Calculated properties

Crystal, Symmetry, System, Method, Result
In4N3Cl3, Cm, biaxially strained by -1% in the (001) plane, PBEsol, longest center-to-vertex distance in the Cl coordination polyhedron 2.820 Å; ε_zz (z normal to the (001) plane) 1.410 %
Cs2SnGeBr3Cl3, Pmmm, biaxially strained by +1.5% in the (001) plane, PBEsol, longest center-to-vertex distance in the Cl coordination polyhedron 2.780 Å; ε_zz (z normal to the (001) plane) -0.504 %
Au4N3Cl3, C2, +1% uniaxial strain along [010], PBEsol, longest center-to-vertex distance in the Cl coordination polyhedron 2.504 Å
VNbAs2Cl2, P2/m, biaxially strained by +1% in the (010) plane, PBEsol, longest center-to-vertex distance in the Cl coordination polyhedron 2.493 Å; ε_zz (z normal to the (010) plane) -0.676 %
Ag2H2PCl, Pm, biaxially strained by +0.5% in the (100) plane, PBE+D3(BJ), longest center-to-vertex distance in the Cl coordination polyhedron 1.400 Å
SnCl4, P2/c, +1.6% biaxial strain in the (001) plane, r²SCAN+D3(BJ), longest center-to-vertex distance in the Cl coordination polyhedron 2.601 Å; ε_zz (z normal to the (001) plane) -0.706 %
CdNiCl4, C2/m, +1.2% uniaxial strain along [010], rVV10, longest center-to-vertex distance in the Cl coordination polyhedron 2.656 Å; average strain perpendicular to the loading direction -0.349 %
HfTiBr5Cl3, P1, biaxially strained by -1.5% in the (001) plane, PBE+D3(BJ), longest center-to-vertex distance in the Cl coordination polyhedron 2.599 Å; ε_zz (z normal to the (001) plane) 1.235 %
Cs5Cl3Br2, Cmmm, -, PBEsol, longest center-to-vertex distance in the Cl coordination polyhedron 3.596 Å
CdBiS2Cl, Pnma, -, PBEsol, longest center-to-vertex distance in the Cl coordination polyhedron 2.676 Å
TaMoAs2Cl2, Cm, +2.4% uniaxial deformation along [001], PBE+D3(BJ), longest center-to-vertex distance in the Cl coordination polyhedron 2.496 Å; average strain perpendicular to the loading direction 0.365 %